ferroelectric orthorhombic HfO2, La_Hf defect, spin magnetic moments of 1 and 0 μB in charge states 0 and -1, respectively / HISS (remark: the same atoms are lower as another defect; this method missed its lab check) / acceptor ionization energy (0/-) 1.19 eV / (0/-) charge transition level below the CBM 5.78 eV